DFT results

diffusion of subsurface P toward the Ni/Si-terminated NiSi(111) surface, cell axes b < a < c, 1.3 P per nm², starting at the favoured site 2.15–4.3 Å deep and ending at the favoured site ≤ 2.15 Å deep / BEEF-vdW on rescaled rev-vdW-DF2 geometries (remark: not checked against measurements; metastable, as a structure with a displaced host atom lies over 1 eV lower; the saddle leads to a state with a displaced host atom; not the effective barrier, as the route passes a lower minimum that would trap the atom) / ETS − EIS without zero-point energy 0.01 eV